RPBE//r2SCAN+rVV10 gives the reaction Mg-O-H* + AlMe3 → Mg-O-AlMe2* + CH4 (next cycle's ligand exchange; following O-H* + MgCp2 → O-Mg(C5H5)* + CpH and then O-Mg(C5H5)* + H2O → O-Mg(OH)* + CpH; the grafted Mg is bonded to two O and one OH of the surface) on α-cristobalite SiO2(101) with 4.9 single silanols per nm² (1.63 nm² cell) (remark: r2SCAN+rVV10 missed its lab check on barriers; the reference surface relaxed to a lower form; the starting fragment isn't quite the equation's; the surface rearranged as it relaxed) an ETS relative to the separated reactants of 0.40 eV and a reverse barrier height measured from the adsorbed product state of 1.35 eV.